Calculated properties

formula & symmetry & functional & result \\
\hline
monoclinic Ru$_{3}$NpRb$_{2}$O$_{12}$ & No. 3 & r²SCAN & saturation magnetisation μ_0M_s 0.039 T; degree of spin polarisation at the Fermi energy -5 % \\
orthorhombic Pt$_{5}$NiFe$_{6}$ & No. 71 & r²SCAN & saturation magnetisation μ_0M_s 1.54 T; degree of spin polarisation at the Fermi energy -55 % \\
cubic SnRh$_{2}$Y & No. 225 & r²SCAN & saturation magnetisation μ_0M_s 0.12 T; degree of spin polarisation at the Fermi energy 18 % \\
triclinic AuAg$_{6}$F$_{12}$ & No. 2 & r²SCAN & saturation magnetisation μ_0M_s 0.040 T \\
monoclinic TiCu$_{3}$Br$_{2}$F$_{6}$ & No. 12 & r2SCAN+U & saturation magnetisation μ_0M_s 0.053 T; degree of spin polarisation at the Fermi energy -100 % \\
cubic RuRbCs$_{2}$Cl$_{6}$ & No. 225 & r2SCAN+rVV10 & saturation magnetisation μ_0M_s 0.037 T \\
La3InSb & Fmmm & r2SCAN+rVV10 & saturation magnetisation μ_0M_s 0.080 T; degree of spin polarisation at the Fermi energy 35 % \\
tetragonal W$_{2}$FrO$_{6}$ & No. 141 & r2SCAN+U & saturation magnetisation μ_0M_s 0.084 T; degree of spin polarisation at the Fermi energy 100 % \\
triclinic VIn$_{2}$MnCl$_{6}$ & No. 2 & r2SCAN+U & saturation magnetisation μ_0M_s 0.38 T \\
trigonal Fe$_{2}$La$_{2}$LiPo$_{2}$O$_{12}$ & No. 143 & r2SCAN+U & saturation magnetisation μ_0M_s 0.40 T \\
Rb3SrCe2O6 & C2/m & r2SCAN+U & saturation magnetisation μ_0M_s 0.052 T; degree of spin polarisation at the Fermi energy 100 % \\
trigonal NpBaNaCl$_{6}$ & No. 163 & r2SCAN+U & saturation magnetisation μ_0M_s 0.16 T \\
tetragonal Sn$_{2}$Y$_{4}$N & No. 139 & r²SCAN & saturation magnetisation μ_0M_s 0.039 T; degree of spin polarisation at the Fermi energy 49 % \\
hexagonal Al$_{3}$IrY$_{2}$ & No. 194 & r²SCAN & saturation magnetisation μ_0M_s 0.041 T; degree of spin polarisation at the Fermi energy 6 % \\
tetragonal AlGa$_{2}$Zr$_{5}$ & No. 140 & r²SCAN & saturation magnetisation μ_0M_s 0.27 T; degree of spin polarisation at the Fermi energy -19 % \\
tetragonal Ni$_{12}$FeGe$_{3}$ & No. 123 & r²SCAN & saturation magnetisation μ_0M_s 0.43 T; degree of spin polarisation at the Fermi energy -54 % \\
cubic Zn$_{20}$Ru$_{2}$U & No. 227 & r²SCAN & saturation magnetisation μ_0M_s 0.075 T; degree of spin polarisation at the Fermi energy 24 % \\
NaAgZr2F11 & P-1 & r²SCAN & saturation magnetisation μ_0M_s 0.052 T \\
cubic Al$_{2}$MnTa$_{3}$C & No. 227 & r²SCAN & saturation magnetisation μ_0M_s 0.26 T; degree of spin polarisation at the Fermi energy 33 % \\
hexagonal CrMn$_{3}$O$_{8}$ & No. 186 & r2SCAN+U & saturation magnetisation μ_0M_s 1.05 T \\
rhombohedral ZrU$_{3}$Tl$_{3}$S$_{8}$ & No. 166 & r2SCAN+rVV10 & saturation magnetisation μ_0M_s 0.26 T; degree of spin polarisation at the Fermi energy 92 % \\
AgMnIn2Se4 & Fmm2 & r2SCAN+rVV10 & saturation magnetisation μ_0M_s 0.26 T; degree of spin polarisation at the Fermi energy -7 % \\
orthorhombic CoMn$_{5}$Ti$_{6}$ & No. 71 & r²SCAN & saturation magnetisation μ_0M_s 0.27 T; degree of spin polarisation at the Fermi energy -65 % \\
Ge2VO6 & C2/c & r2SCAN+U & saturation magnetisation μ_0M_s 0.10 T \\
rhombohedral InBi$_{2}$SrO$_{6}$ & No. 146 & r²SCAN & saturation magnetisation μ_0M_s 0.065 T; degree of spin polarisation at the Fermi energy -17 % \\
hexagonal Ru$_{2}$ZrBa$_{3}$O$_{9}$ & No. 194 & r²SCAN & saturation magnetisation μ_0M_s 0.11 T; degree of spin polarisation at the Fermi energy -93 % \\
orthorhombic Zn$_{3}$AgCo$_{2}$ & No. 65 & r²SCAN & saturation magnetisation μ_0M_s 0.45 T; degree of spin polarisation at the Fermi energy 20 % \\
tetragonal SnPdRhTi & No. 119 & r²SCAN & saturation magnetisation μ_0M_s 0.16 T; degree of spin polarisation at the Fermi energy 37 % \\
tetragonal InAgBa$_{4}$ & No. 123 & r²SCAN & saturation magnetisation μ_0M_s 0.044 T; degree of spin polarisation at the Fermi energy -28 % \\
Y8MnIn3 & P63mc & r²SCAN & saturation magnetisation μ_0M_s 0.072 T; degree of spin polarisation at the Fermi energy -78 % \\
CaCd2NpO6 & R3 & r²SCAN & saturation magnetisation μ_0M_s 0.082 T \\
Sc3GeN & P4/mbm & r²SCAN & saturation magnetisation μ_0M_s 0.12 T; degree of spin polarisation at the Fermi energy -11 % \\